Q: What does ωB97M-V//ωB97X-D3(BJ) give for the gas-phase dissociative ionization e⁻ + GaCpCl2 → GaCpCl + Cl⁺ + 2 e⁻ (remark: not checked against measurements)?
A: The thermodynamic threshold energy at 0 K is 17.08 eV.

Task: estimate the B2GP-PLYP-D3(BJ)//ωB97X-D3(BJ) result for the ionizing electron–Mo(CO)3 collision producing Mo(CO)2 + CO⁺ + 2e in the gas phase (remark: not checked against measurements; a ground state's spin is unsure).
Answer: thermodynamic threshold energy at 0 K 16.79 eV

Task: estimate the B2GP-PLYP-D3(BJ)//ωB97X-D3(BJ) result for the gas-phase dissociative ionization e⁻ + Ti(SH) → Ti⁺ + SH + 2 e⁻ (remark: not checked against measurements).
Answer: thermodynamic threshold energy at 0 K 9.86 eV

Task: estimate the B2GP-PLYP-D3(BJ)//ωB97X-D3(BJ) result for the gas-phase ion-pair formation e⁻ + Ga(allyl) → Ga⁺ + allyl⁻ + e⁻ (remark: not checked against measurements).
Answer: thermodynamic threshold energy at 0 K 7.80 eV

Task: estimate the ωB97M-V//ωB97X-D3(BJ) result for the gas-phase dissociative ionization e⁻ + Te(NHMe)2 → Te(NHMe)⁺ + NHMe + 2 e⁻ (remark: not checked against measurements; a ground state's spin is unsure; spin-contaminated).
Answer: thermodynamic threshold energy at 0 K 9.78 eV

Q: What does B2GP-PLYP-D3(BJ)//ωB97X-D3(BJ) give for the gas-phase dissociative ionization e⁻ + GaH(NMe2)2 → Ga(NMe2)2⁺ + H + 2 e⁻ (remark: not checked against measurements)?
A: The thermodynamic threshold energy at 0 K is 9.56 eV.

Task: estimate the ωB97M-V//ωB97X-D3(BJ) result for the gas-phase dissociative electron attachment e⁻ + PH2(SMe) → PH2⁻ + SMe (remark: not checked against measurements).
Answer: thermodynamic threshold energy at 0 K 1.52 eV

Q: What does r²SCAN-D4//ωB97X-D3(BJ) give for the gas-phase dissociative ionization e⁻ + SeMe(iPr) → SeMe⁺ + iPr + 2 e⁻ (remark: not checked against measurements)?
A: The thermodynamic threshold energy at 0 K is 11.09 eV.